First-principles data

In2Ga2AlAs5 in R3m, (11-20) surface, 8.4 Å film
functional: DFT (PBE)
average nearest-neighbor distance ⟨d_NN⟩: 2.510 angstrom
slab thickness d between the centres of the outermost atoms: 7.184 angstrom
separation of the closest pair of atoms: 2.459 angstrom

Cu2TlSe2 in I4/mmm, (101) surface plane, 3.7 Å film
functional: DFT (PBEsol)
average nearest-neighbor distance ⟨d_NN⟩: 2.464 angstrom
slab thickness d between the centres of the outermost atoms: 2.475 angstrom
separation of the closest pair of atoms: 2.287 angstrom

MoFe2B4, (001)-oriented film, about 12 Å thick, with V for the outermost Fe
functional: DFT (PBEsol)
average nearest-neighbor distance ⟨d_NN⟩: 1.941 angstrom
geometric thickness (center to center of the outermost atoms): 11.15 angstrom
distance from a substituted site to the nearest host atom in the film: 2.147 angstrom

In3P2As in I-4m2, (100) surface plane, 4.3 Å film
functional: DFT (PBE)
average nearest-neighbor distance ⟨d_NN⟩: 2.532 angstrom
separation of the closest pair of atoms: 2.505 angstrom

TiCoSi in Pnma, (001) surface, 10.3 Å film
functional: DFT (PBE)
average nearest-neighbor distance ⟨d_NN⟩: 2.363 angstrom
slab thickness d between the centres of the outermost atoms: 8.990 angstrom
separation of the closest pair of atoms: 2.241 angstrom

epsilon-FeSi-type nickel monosilicide, (110) surface plane, 9.5 Å film
functional: DFT (PBEsol)
average nearest-neighbor distance ⟨d_NN⟩: 2.293 angstrom
slab thickness d between the centres of the outermost atoms: 9.009 angstrom
separation of the closest pair of atoms: 2.245 angstrom

silver diphosphide in P2_1/c, (001) surface plane, 7.2 Å film
functional: DFT (PBE)
average nearest-neighbor distance ⟨d_NN⟩: 2.269 angstrom
slab thickness d between the centres of the outermost atoms: 6.052 angstrom
separation of the closest pair of atoms: 2.108 angstrom

TaNbC in P3m1, (11-20) surface, 7.8 Å film
functional: DFT (PBEsol)
average nearest-neighbor distance ⟨d_NN⟩: 2.111 angstrom
slab thickness d between the centres of the outermost atoms: 6.067 angstrom
separation of the closest pair of atoms: 2.077 angstrom

titanium(IV) oxide(B), (100) surface plane, 11.5 Å film
functional: DFT-LDA
average nearest-neighbor distance ⟨d_NN⟩: 1.825 angstrom
slab thickness d between the centres of the outermost atoms: 10.02 angstrom
separation of the closest pair of atoms: 1.720 angstrom

α-elemental iron, (111) surface plane, 9.7 Å film
functional: DFT (PBEsol)
average nearest-neighbor distance ⟨d_NN⟩: 2.358 angstrom
slab thickness d between the centres of the outermost atoms: 8.681 angstrom
separation of the closest pair of atoms: 2.334 angstrom

SrCdSbF in P4/nmm, (100) surface plane, 6.6 Å film
functional: DFT (PBEsol)
average nearest-neighbor distance ⟨d_NN⟩: 2.589 angstrom
slab thickness d between the centres of the outermost atoms: 5.110 angstrom
separation of the closest pair of atoms: 2.337 angstrom

CoNiGeSi in Pmc2_1, (110) surface plane, 8.4 Å film
functional: DFT (PBEsol)
average nearest-neighbor distance ⟨d_NN⟩: 2.250 angstrom
slab thickness d between the centres of the outermost atoms: 7.288 angstrom
separation of the closest pair of atoms: 2.209 angstrom

Ni2GeSi in Pmn2_1, (100) surface plane, 10.2 Å film
functional: DFT (PBE)
average nearest-neighbor distance ⟨d_NN⟩: 2.302 angstrom
slab thickness d between the centres of the outermost atoms: 8.667 angstrom
separation of the closest pair of atoms: 2.242 angstrom

Ga2BSbAs2 in P3m1, (11-20) surface plane, 5.8 Å film
functional: r2SCAN meta-GGA
average nearest-neighbor distance ⟨d_NN⟩: 2.272 angstrom
slab thickness d between the centres of the outermost atoms: 4.512 angstrom
separation of the closest pair of atoms: 2.006 angstrom

wurtzite indium monoantimonide, (11-20) surface plane, 4.7 Å film
functional: DFT (PBE)
average nearest-neighbor distance ⟨d_NN⟩: 2.820 angstrom
slab thickness d between the centres of the outermost atoms: 2.948 angstrom
separation of the closest pair of atoms: 2.820 angstrom

chalcopyrite magnesium silicon nitride in I-42d, (110) surface plane, 8.2 Å film
functional: DFT (PBE)
average nearest-neighbor distance ⟨d_NN⟩: 1.799 angstrom
slab thickness d between the centres of the outermost atoms: 6.945 angstrom
separation of the closest pair of atoms: 1.645 angstrom